Calculated properties

DFT-HSE06 predicts that ordered SnS0.5Te0.5(010) (#26) (9.2 Å film) has a mean distance to the nearest neighbour of 2.692 Å, a distance between the film's outermost nuclei of 7.764 Å and a shortest distance between two atoms of 2.548 Å.
DFT-HSE06 predicts that CsHS2O7(010) (#2) (7.6 Å film) has an electron affinity of 1.83 eV.
N12-SX predicts that AcNaTe2(11-20) (#166) (4.7 Å film) has a computed band gap of 3.19 eV.
r²SCAN+SOC predicts that SnGa2ZnSr(100) (#44) (8.9 Å film) has a surface energy of 0.63 J/m².
DFT-PBEsol predicts that the (110) surface of Ti4TaFe5 (P4/mmm) (6.2 Å film) has a net magnetic moment of 0.15 μB per atom.
HSE06+BSE predicts that Ga2YLaO6 (#155) has a refractive index at 589 nm with excitons of 2.164.
DFT-PBEsol predicts that a S_P center in In4N2PAs (#111) (1 in 4) has a substitution energy of -1.19 eV.
r²SCAN+SOC gives Ir2LaGeP(100) (#129) (8.3 Å film) a density of states within about 0.2 eV of the Fermi level of 0.563 states/eV per atom.
SevenNet-0 (machine-learned potential) gives the (110) surface of Zr2TiNb2N5 (I4mm) (4.4 Å film) a surface energy of 1.08 J/m².
GW (G₀W₀@r²SCAN) predicts that Ga2Si2O7 (P21/c) has a computed smallest direct gap of 6.745 eV.
SevenNet-0 (machine-learned potential) gives Ga4Ge2SeS (I-4) a transverse speed of sound in a polycrystal of 1.512 km/s and an elastic Debye temperature of 176.9 K.
optB86b-vdW+U predicts that an Y_V center (5-fold site) in V2O5 (#2) (1 in 8) has a net spin moment of the cell of 0.000 μB and a largest spin moment on one atom of 0.031 μB.
DFT-r2SCAN predicts that a neutral Sc-on-In antisite (site 3 of 3) in Sc3In5 (Cmmm) (32-atom cell, Sc-rich) has a formation energy of -0.36 eV.
HISS predicts that ordered CdS0.2Te0.8 (#44) has a computed smallest direct gap of 1.675 eV.
DFT-PBEsol predicts that a Ni_Ru center in Ir6FeRu (#123) (1 in 4) has a lattice constant a of 3.783 Å, a lattice constant c of 7.559 Å, a mean distance from the doped site to its 12 nearest neighbours of 2.680 Å and a change in volume per atom of -0.636 %.
DFT-PBEsol predicts that a Bi_Te center (site 1 of 2) in InScTe2 (#160) (1 in 14) has a substitution energy of 1.41 eV.
SevenNet-0 (machine-learned potential) predicts that BiIn4Sb3O8 (#166) (remark: doubtful: the cell and its end members may not have kept one structure) has an energy of mixing from InBiO2 and InSbO2 in the R-3m structure of 0.339 meV/atom.
DFT-PBEsol predicts that a neutral V_Ba center in Ga4AgAu3Ba2 (#115) (30-atom cell) has a density of states within about 0.4 eV of the Fermi level of 0.524 states/eV per atom.
AM05 predicts that Fe5B2(100) (#65) (7.2 Å film) (remark: doubtful: it includes the strain energy of another functional's geometry) has a surface energy of 3.39 J/m².
DFT-HSE06 predicts that Au6La(001) (#15) (8.9 Å film) has a density of states within about 0.2 eV of the Fermi level of 0.224 states/eV per atom.
DFT (LDA) predicts that CuGe3As4 (#31) has a density of states within about 0.4 eV of the Fermi level of 0.346 states/eV per atom.
WC gives Li2NaTeF (#123) a shear modulus (Hill average) of 29.32 GPa, a Young's modulus (Hill average) of 71.61 GPa, an energy of mixing from Na3TeF and Li3TeF in the Pm-3m structure of 44.93 meV/atom, a Poisson's ratio (Hill average) of 0.221, a longitudinal speed of sound in a polycrystal of 4.764 km/s and a transverse speed of sound in a polycrystal of 2.850 km/s.
DFT-PBEsol predicts that a Ta_Ti center in L12 Ir3Ti (1 in 8) has a density of states within about 0.4 eV of the Fermi level of 0.681 states/eV per atom.
DFT-r2SCAN gives an Y_Ba center in Ba4LiSb3O12 (#229) (1 in 8) a substitution energy of 0.32 eV.
HSE03 gives Pt substituting for Si in fluorite-type CoSi2 (Fm-3m) (1 in 16) a density of states within about 0.4 eV of the Fermi level of 0.284 states/eV per atom.
DFT-PBEsol gives In2ScYN4(110) (#99) (7.0 Å film) an ionization potential of 3.93 eV.
r²SCAN+rVV10 predicts that PdTa (#129) has a density of states within about 0.4 eV of the Fermi level of 0.554 states/eV per atom.
AM05 predicts that a neutral Ga vacancy in ScInGa2N4 (C2/m) (32-atom cell, from the pure elements) (remark: doubtful: it includes the strain energy of another functional's geometry) has a formation energy of 5.25 eV.
DFT-HSE06 predicts that the (001) surface of Pt4Sn (Imma) (14.7 Å film) has a density of states within about 0.2 eV of the Fermi level of 0.590 states/eV per atom.
PET-OMAD-S (machine-learned potential) gives a Ge_Bi center in BiZnTi6 (#200) (1 in 4) a substitution energy of -1.26 eV.
r²SCAN+rVV10 gives CrSeBr (#156) (remark: without LO-TO splitting) a highest zone-center phonon frequency of 304 cm⁻¹.
DFT-PBEsol predicts that ordered Hg0.25Zn0.25Cd0.5S (#38) has a mean distance from Cd to its 4 nearest neighbours of 2.521 Å.